{"compound": "Mg-substituted m-phase HfO2 (P21/c) with a Mg cation fraction of 3.12% and a compensating O-vacancy fraction of 1.56%", "system": "0% biaxial strain relative to the polar phase's (001) plane, lowest-energy orientation for this phase, one Hf31MgO63 SQS cell", "method": "r2SCAN+rVV10", "monoclinic angle [degrees]": 98.8, "volume per cation site [Å³]": 33.97, "mean in-plane stress (positive if tensile) [GPa]": -0.9}
{"compound": "Ru", "space_group": "P63/mmc", "system": "C_i defect, lowest-energy site, C coordinated by 6 Ru, relative to C in diamond", "method": "PBEsol on rescaled r2SCAN geometries", "remark": "the same calculation in r2SCAN missed its lab check on heats of solution", "solution energy (without zero-point energy) [eV]": 1.59}